| compound | symmetry | system | method | remark | result |
|---|---|---|---|---|---|
| ZnSe (F-43m) with Sb on 3.12% of the Se sites (6.9×10²⁰ cm⁻³) | - | periodic array of neutral dopants, at the undoped r2SCAN lattice, site symmetry -43m, no spin-orbit coupling | DFT (r2SCAN) | not checked against measurements; another form is close in energy, and other methods may prefer it; its carriers are neither clearly free nor bound; the valence band edge is ill-defined | theoretical mean energy of the in-gap dopant band (minority spin, VBM = 0) 0.29 eV; theoretical bottom of the in-gap minority-spin impurity band, measured from the valence band maximum 0.09 eV; theoretical top of the spin-down (minority) in-gap impurity band, referenced to the valence band top 0.46 eV; in-gap impurity band (IB) occupancy for minority spin 67 %; Sb character of the minority-spin in-gap impurity band 37 %; in-gap IB weight on the NN atoms of Sb (minority spin, ↓) 17 % |
| pristine Rh(111) | - | band of the in-plane vibration of H bonded to three Rh (the lower in wavenumber of 2 such; one mode per cell) at the reacting site before the step Me* + H* → CH4 (earlier: CH4 dissociates at a bond to H), simulation cell of 1.0 nm² | rev-vdW-DF2 | not checked against measurements | infrared band strength per cell for out-of-plane polarisation 0.0 km/mol |
| a single Mo adatom at an A step (with a square microfacet) of Ag(111) | - | - | DFT (PBEsol) | the same calculation in r2SCAN+rVV10 missed its lab check on barriers; the adatom is metastable, as it's lower once it enters or rearranges the surface | upper-terrace diffusion barrier (hopping) 0.050 eV; migration barrier along the step bottom, by hopping 0.368 eV; step-edge crossing barrier for a downward hop, referenced to the adatom at the upper edge 0.589 eV; Ehrlich–Schwoebel barrier for hopping (step-descent saddle energy minus terrace saddle energy) 0.566 eV; Ea for step descent by exchange (initial state at the upper step edge) 0.210 eV; ESB for descent by exchange (descent transition state relative to terrace transition state) 0.187 eV |
| amorphous In-Zn-O with In:Zn = 1:1 | - | O atom (bonded to 3 In and 1 Zn; 3.49 Å from the defect) at interstitial H (charge -1; as a hydroxyl; nearest metals In at 2.5 Å, In at 2.5 Å, In at 2.7 Å, Zn at 2.8 Å and In at 2.9 Å) | HSE06 on r²SCAN geometries | such values missed their lab check; a learned potential made the glass; it may ionize in a larger cell; metals trap two of the electrons, and in HSE06 such forms are almost never as stable as charge +1 | nuclear quadrupole coupling constant C_Q of ¹⁷O 2.02 MHz |
| breaking of the In-O bond in a cluster model of In2O3, InF2(H2O)-OIn(OH)2(H2O), on reaction with HF in the aqueous phase | - | 3 additional explicit H₂O, etchant at 1 mol L⁻¹, path starting with binding of the new group at the metal center | r²SCAN-D4/SMD//B3LYP-D4 | this method missed its lab check; includes the metal's uptake of water; the metal may hold too few waters; forms with a further bridge, which can be much lower, were left out | Gibbs free energy of the reactant complex relative to the separated reactants at 25 °C -96.6 kJ/mol; Gibbs free energy of the product complex relative to the separated reactants at 25 °C -80.5 kJ/mol |
| β-Ga2O3 | - | Ca(Ga)–Mg(Ga) complex, most stable geometry for each charge state | hybrid DFT (HSE06) | the pair may not be bound; not checked against measurements | minimum principal component of the elastic dipole tensor, charge state -2, Fermi level at the valence band maximum (positive for expansion) 16.4 eV; P2 (principal elastic dipole components ordered P1 ≤ P2 ≤ P3, positive = expansive), q = -2, EF = E_VBM 18.3 eV; P1 in the -2 charge state for EF = Ev (elastic dipole principal values ordered P1 ≥ P2 ≥ P3, positive for dilatation of the crystal) 21.8 eV |
| α-cristobalite SiO2(101) surface with 4.9 single silanol groups per nm² | - | band of the umbrella of CH3 bonded to C (mixed with the wag of CH2 bonded to C and O; 3 modes per cell) at the reacting site after the step O-H* + Hf(OEt)4 → O-Hf(OEt)3* + EtOH, simulation cell of 1.6 nm² | r²SCAN+rVV10 | not checked against measurements; the product may have lower forms | infrared band strength per cell for out-of-plane polarisation 2.3 km/mol |
| gaseous Co(SiHCl2)(acac) | - | acac: acetylacetonate | r²SCAN-D4//ωB97X-D3(BJ) | - | doublet-minus-quartet energy 5.5 kJ/mol |
| Mo2C | Pbcn | interstitial Ge | RPBE on r²SCAN geometries | not checked against measurements | dissolution energy of Ge, referenced to bulk Ge 4.88 eV |
| Mg on Hf's site near the interface of monoclinic HfO2(001) on amorphous SiO2 | - | 1.2 Å into the monoclinic HfO2 from interface 2, at a site bonded to 7 O | TASK | one site in one model; shallow levels aren't counted; a charge that is stable in HSE06 wasn't tried in r2SCAN | lowest-formation-energy charge state at the VBM of monoclinic HfO2 2 e; stable charge state at EF = E_CBM of monoclinic HfO2 -2 e |
| ZrHfO4 | Pc | v(O)–v(Zr) complex, at an O site coordinated by 1 Hf and 2 Zr (mean distance 2.11 Å), magnetic moment 1 μB in charge state -1 and 0 μB in charge state -2 | HSE06 + one-dimensional multiphonon theory | one charge is never the lowest (negative U); the carrier changes its orbital on the way; the host also self-traps holes; from an extrapolated curve; near or past the s-wave limit, so it only shows fast capture; such values missed their lab check badly, and real capture can be far faster | direct multiphonon hole capture cross-section at 300 K, charge state -2 1.7e-13 cm²; direct multiphonon hole capture cross-section at 150 K, charge state -2 3.8e-13 cm²; direct multiphonon hole capture cross-section at 450 K, charge state -2 9.7e-14 cm²; hole capture coefficient Cp at 300 K by direct multiphonon capture, initial charge state -2 1.2e-06 cm³/s; activation energy of the hole capture cross section near 300 K for charge state -2 -0.03 eV |
| gaseous YPhCl2 | - | name: dichloro(phenyl)yttrium | ωB97M-V//ωB97X-D3(BJ) | not checked against measurements | vertical IP 9.34 eV; adiabatic IE with rearrangement upon ionization 7.77 eV; VEA 0.84 eV; adiabatic electron affinity including structural rearrangement of the anion 1.17 eV; vertical detachment energy of the rearranged negative ion 1.39 eV |
| amorphous InGaZnO_x (In/Ga/Zn molar ratio 1/3/6) | - | Ga atom (bonded to 4 O; 3.76 Å from the defect) at interstitial H (charge +1; as a hydroxyl; nearest metals Zn at 2.5 Å, Ga at 2.7 Å, In at 2.8 Å, Zn at 3.0 Å and Zn at 3.1 Å) | DFT (r2SCAN) | such values missed their lab check; a learned potential made the glass | C_Q (e²qQ/h) of ⁷¹Ga -12.0 MHz; η (EFG) 0.53 |
| zincite (ZnO) | - | point defect C(i), q = +1, spin 1/2, defects at 1×10²⁶ m⁻³, phonon-electron scattering omitted, mean over crystal directions | PBEsol (partly with r²SCAN force constants) + T-matrix and Boltzmann transport | the same calculation in r2SCAN missed its lab check on dopants that give free carriers; the defect's scattering is probably a little low; leaves out scattering by the defect's spin or reorientation; from a small supercell, whose images affect the defect strongly; rough, as an atom is too loosely held to be harmonic | phononic thermal conductivity kph at 200 K 43.1 W/m·K; phononic thermal conductivity kph at 400 K 22.4 W/m·K; phononic thermal conductivity kph at 600 K 14.8 W/m·K |
| sphalerite-structure GaN:(Mg,Mo) with 25 at.% Mg and 8.33 at.% Mo relative to all cations | - | unstressed, disorder represented by a single Ga32Mg12Mo4N48 quasirandom cell | DFT (r2SCAN) | not checked against measurements | a-axis lattice parameter 4.574 Å |
| fluorite CaF2 | - | point defect La(Ca), M_tot = 1 μ_B at q = 0, M_tot = 0 μ_B at q = -1, metastable state at q = -1 | HISS | - | ΔQ (0/-1) 2.30 amu^½ Å; ΔR_max between charge states 0 and -1 0.12 Å |
| ScAl3 | Pm-3m | freestanding 1.3 nm thick membrane with (110) surface orientation, made, 9 atomic planes, Al termination on each side, ordered O adsorption on the top surface at 4.2 atoms nm⁻², [001] transport at 300 K | RPBE on rescaled r²SCAN geometries | not checked against measurements | ballistic conductance per unit width at E − EF = -0.2 eV 8.27 G₀/nm; ballistic conductance per unit width at E − EF = -0.1 eV 8.24 G₀/nm; ballistic conductance per unit width at E − EF = +0.1 eV 6.75 G₀/nm; ballistic conductance per unit width at E − EF = +0.2 eV 6.59 G₀/nm |
| clean (-111) face of HfO2 in the monoclinic phase | - | surface Hf atom (bonded to 6 O, and to N of the adsorbate; 0.9 Å below the adsorbate-free surface's top heavy atom; one of 3 alike) beside the adsorbed product of the step Sn(NMe2)4 → Sn(NMe2)3* + NMe2*, coverage 0.76 × 10¹⁴ cm⁻² | HSE06 ΔSCF on r²SCAN+rVV10 geometries | its lab check passed, but had no case like this; its calibration, in a metal, may not carry over; the product may have lower forms; less sure for a transition metal in a compound | Hf 4f7/2 core ionization energy (relative to the vacuum level of the surface with no adsorbate, calibrated using one experimental peak) 21.60 eV |
| the reaction CO* → C* + O* on Si-terminated TaSi2(10-12) precovered with 5.9 O per nm² | - | 1.53 nm² cell | harmonic transition-state theory on r²SCAN+rVV10//rev-vdW-DF2 | the same calculation in rev-vdW-DF2 missed its lab check on clean surfaces' barriers; the surface itself rearranges; the barrier may be too high, as the path starts above the reactants' lowest state | log10(kf/s⁻¹) at 200 °C -2.3; log10(kf/s⁻¹) at 300 °C 0.1; log10(kf/s⁻¹) at 400 °C 1.8; log10 of the reverse rate coefficient in s⁻¹ per surface site at 300 °C, for unit coverages of the reacting species -15.0 |
| pristine TiN (100) facet | - | surface Ti atom (bonded to 5 N, and to O of the adsorbate; 0.1 Å below the adsorbate-free surface's top heavy atom; one of 3 alike) beside intact adsorbed Si(OEt)4, coverage 0.86 × 10¹⁴ cm⁻² | r²SCAN ΔSCF on r²SCAN+rVV10 geometries | its lab check passed, but had no case like this; its calibration, in a metal, may not carry over | Ti 2p3/2 BE (vs. EF, one-point calibration to experiment) 454.89 eV |
| zinc-blende ZnSe | F-43m | point defect I(Se), each chemical potential set to the energy per atom of the pure element | rev-vdW-DF2 with HSE06 band edges | not checked against measurements | formation energy with the Fermi level at midgap 0.82 eV; equilibrium charge state for a mid-gap Fermi level 1 e |
| zircon (ZrSiO4) | - | v(O)–H(i) complex, charge 0, spin 1/2, about Cs symmetry, nucleus: O with 1 Si at 1.63 Å and 2 Zr at 2.18 to 2.20 Å, 2.18 Å from the atom with the most spin | r²SCAN on HSE06 geometries | this charge is never the stable one | spin-up minus spin-down electron count in the atom's Voronoi cell 0.041 electrons |
| clean (001) face of TiSi2 in the C54 structure | - | S atom (bonded to 2 Si and Ti of the surface) of reacted SOCl2 (split into S (on Si and Ti), O (on Si and Ti) and 2 × Cl (on Ti)), coverage 0.64 × 10¹⁴ cm⁻² | PBEsol ΔSCF on r²SCAN+rVV10 geometries | not checked against measurements; the thin slab distorts; the surface is metastable, as it has a lower form; other products may be lower | work-function-corrected S 2p3/2 binding-energy shift (φ of the adsorbate-free surface added) relative to S coordinated by O and 2 Cl in the free SOCl2 molecule -8.09 eV |
| GeO2 | P4_2/mnm | decohesion between adjacent (100) planes, rutile phase | DFT (r2SCAN) | this method missed its lab check; leaves out plastic flow and lattice trapping | mode I critical stress intensity factor from the Griffith criterion, minimized over crack-front directions 0.89 MPa m^0.5; maximum Griffith mode-I fracture toughness over crack-front directions 0.90 MPa m^0.5 |